DFT results

monoclinic Zn₂Ga₂Sn₂Sb₅P (C2); r²SCAN; mean distance from the P site to its 4 nearest neighbours 2.541 Å